- cubic strontium titanate, W(i) center: DFT-r2SCAN (remark: the spin is unsure; a lower state may be missing) number of unpaired electrons per defect of charge +6 0.0, number of unpaired electrons per defect of charge +5 1, number of unpaired electrons per defect of charge +4 0.0, number of unpaired electrons per defect of charge 0 2, μ_W in the PAW sphere at defect charge state q = +5 0.68 Bohr magnetons, μ_W in the PAW sphere at defect charge state q = 0 1.35 Bohr magnetons
- GaAl7N8 in Cm, no. 8, Cr(Ga) center, alloy with an ordered atomic arrangement: DFT-r2SCAN number of unpaired electrons per defect of charge +3 0.0, number of unpaired electrons per defect of charge +2 1, number of unpaired electrons per defect of charge +1 2, number of unpaired electrons per defect of charge 0 3, number of unpaired electrons per defect of charge -1 4, number of unpaired electrons per defect of charge -2 5
- PbZrO3 in Pbam, Na on Zr's site: DFT-r2SCAN number of unpaired electrons per defect of charge -2 1, number of unpaired electrons per defect of charge -3 0.0
- rhombohedral YOF in R-3m, interstitial Cu: DFT-r2SCAN (remark: the spin is unsure; a lower state may be missing) number of unpaired electrons per defect of charge +3 0.0, number of unpaired electrons per defect of charge +2 1, number of unpaired electrons per defect of charge +1 0.0, number of unpaired electrons per defect of charge -1 0.0, μ_Cu in the PAW sphere at defect charge state q = +2 0.63 Bohr magnetons
- ferroelectric LiTaO3 in R3c, B on O's site: DFT-r2SCAN number of unpaired electrons per defect of charge +5 0.0, number of unpaired electrons per defect of charge +3 0.0, number of unpaired electrons per defect of charge +2 1
- zirconia (ZrO2) in P4_2/nmc, no. 137, Ag(i) center: DFT-r2SCAN (remark: the spin is unsure; a lower state may be missing) number of unpaired electrons per defect of charge +2 1, number of unpaired electrons per defect of charge +1 0.0, number of unpaired electrons per defect of charge -1 0.0, μ_Ag in the PAW sphere at defect charge state q = +2 0.33 Bohr magnetons
- fluorite calcium fluoride, S(F) center: DFT-r2SCAN number of unpaired electrons per defect of charge +5 0.0, number of unpaired electrons per defect of charge +3 0.0, number of unpaired electrons per defect of charge +2 1, number of unpaired electrons per defect of charge +1 0.0, number of unpaired electrons per defect of charge 0 1, number of unpaired electrons per defect of charge -1 0.0
- YAG (YAG), Mo(i) center: DFT-r2SCAN (remark: the spin is unsure; a lower state may be missing) number of unpaired electrons per defect of charge +6 0.0, number of unpaired electrons per defect of charge +5 1, number of unpaired electrons per defect of charge +4 2, number of unpaired electrons per defect of charge +3 3, number of unpaired electrons per defect of charge +2 2, number of unpaired electrons per defect of charge +1 1
- bixbyite In2O3 in Ia-3, Mg on In's site, on the 24d site with 6 O neighbours at a mean 2.19 Å: DFT-r2SCAN number of unpaired electrons per defect of charge 0 1, number of unpaired electrons per defect of charge -1 0.0
- B3 aluminum arsenide, Ba(Al) center: DFT-r2SCAN number of unpaired electrons per defect of charge +1 0.0, number of unpaired electrons per defect of charge 0 1, number of unpaired electrons per defect of charge -1 0.0, μ_Ba in the PAW sphere at defect charge state q = 0 0.04 Bohr magnetons
- wurtzite gallium nitride, K(Ga) center: DFT-r2SCAN (remark: the spin is unsure) number of unpaired electrons per defect of charge +1 3, number of unpaired electrons per defect of charge 0 2, number of unpaired electrons per defect of charge -1 1, number of unpaired electrons per defect of charge -2 0.0, μ_K in the PAW sphere at defect charge state q = +1 0.14 Bohr magnetons, μ_K in the PAW sphere at defect charge state q = 0 0.09 Bohr magnetons
- baddeleyite-type hafnium oxide, Pd(Hf) center: DFT-r2SCAN (remark: the spin is unsure) number of unpaired electrons per defect of charge 0 0.0, number of unpaired electrons per defect of charge -1 1, number of unpaired electrons per defect of charge -2 0.0, number of unpaired electrons per defect of charge -3 1, number of unpaired electrons per defect of charge -4 0.0, μ_Pd in the PAW sphere at defect charge state q = -1 0.64 Bohr magnetons
- tellurobismuthite (bismuth telluride), Cr(Bi) center: r²SCAN+rVV10 number of unpaired electrons per defect of charge 0 3, number of unpaired electrons per defect of charge -1 4, μ_Cr in the PAW sphere at defect charge state q = 0 3.03 Bohr magnetons, μ_Cr in the PAW sphere at defect charge state q = -1 3.40 Bohr magnetons
- zinc-blende InP in F-43m, interstitial Mo: r²SCAN+rVV10 (remark: the spin is unsure; a lower state may be missing) number of unpaired electrons per defect of charge +3 3, number of unpaired electrons per defect of charge +2 4, number of unpaired electrons per defect of charge +1 5, μ_Mo in the PAW sphere at defect charge state q = +3 2.07 Bohr magnetons, μ_Mo in the PAW sphere at defect charge state q = +2 2.58 Bohr magnetons, μ_Mo in the PAW sphere at defect charge state q = +1 3.06 Bohr magnetons
- bromellite (beryllium oxide), Si(O) center: DFT-r2SCAN (remark: the spin is unsure) number of unpaired electrons per defect of charge +6 0.0, number of unpaired electrons per defect of charge +4 0.0, number of unpaired electrons per defect of charge +2 0.0, number of unpaired electrons per defect of charge +1 3, number of unpaired electrons per defect of charge 0 2, number of unpaired electrons per defect of charge -1 1
- tetragonal rutile tin dioxide, Mo(i) center: DFT-r2SCAN (remark: the spin is unsure; a lower state may be missing) number of unpaired electrons per defect of charge +3 3, number of unpaired electrons per defect of charge +2 2, μ_Mo in the PAW sphere at defect charge state q = +3 2.44 Bohr magnetons, μ_Mo in the PAW sphere at defect charge state q = +2 1.86 Bohr magnetons
- α-tellurium dioxide in P4_12_12, no. 92, Na(Te) center: DFT-r2SCAN number of unpaired electrons per defect of charge -2 1, number of unpaired electrons per defect of charge -3 0.0
- cubic diamond (carbon), Zn(C) center: DFT-r2SCAN (remark: the spin is unsure) number of unpaired electrons per defect of charge 0 2, number of unpaired electrons per defect of charge -1 1, number of unpaired electrons per defect of charge -2 0.0, μ_Zn in the PAW sphere at defect charge state q = 0 0.36 Bohr magnetons, μ_Zn in the PAW sphere at defect charge state q = -1 0.19 Bohr magnetons
- tungsten trioxide (WO3) in P2_1/c, no. 14, Zr(W) center: DFT-r2SCAN number of unpaired electrons per defect of charge +2 0.0, number of unpaired electrons per defect of charge +1 1, number of unpaired electrons per defect of charge 0 0.0, number of unpaired electrons per defect of charge -2 0.0
- zinc-blende gallium antimonide in F-43m, no. 216, Ti(Ga) center: r²SCAN+rVV10 (remark: the spin is unsure) number of unpaired electrons per defect of charge +1 0.0, number of unpaired electrons per defect of charge 0 1, number of unpaired electrons per defect of charge -1 2, μ_Ti in the PAW sphere at defect charge state q = 0 0.93 Bohr magnetons, μ_Ti in the PAW sphere at defect charge state q = -1 1.43 Bohr magnetons
- ceria (CeO2), W(i) center: DFT-r2SCAN (remark: the spin is unsure; a lower state may be missing) number of unpaired electrons per defect of charge +6 0.0, number of unpaired electrons per defect of charge +4 2, number of unpaired electrons per defect of charge +3 1, number of unpaired electrons per defect of charge +2 0.0, μ_W in the PAW sphere at defect charge state q = +4 1.23 Bohr magnetons, μ_W in the PAW sphere at defect charge state q = +3 0.67 Bohr magnetons
- alpha-gallium oxide in R-3c, no. 167, Cu(i) center: DFT-r2SCAN (remark: the spin is unsure; a lower state may be missing) number of unpaired electrons per defect of charge +3 2, number of unpaired electrons per defect of charge +2 1, number of unpaired electrons per defect of charge +1 0.0, μ_Cu in the PAW sphere at defect charge state q = +3 0.90 Bohr magnetons, μ_Cu in the PAW sphere at defect charge state q = +2 0.61 Bohr magnetons
- cubic yttrium oxide, Pt(Y) center, Wyckoff position 24d, coordinated by 6 O at an average distance of 2.28 Å: DFT-r2SCAN (remark: the spin is unsure) number of unpaired electrons per defect of charge +3 2, number of unpaired electrons per defect of charge +2 1, number of unpaired electrons per defect of charge +1 0.0, number of unpaired electrons per defect of charge 0 1, number of unpaired electrons per defect of charge -1 0.0, number of unpaired electrons per defect of charge -3 0.0
- rutile titanium dioxide in P4_2/mnm, no. 136, Zn(i) center: DFT-r2SCAN (remark: a lower state may be missing) number of unpaired electrons per defect of charge +2 0.0, number of unpaired electrons per defect of charge +1 1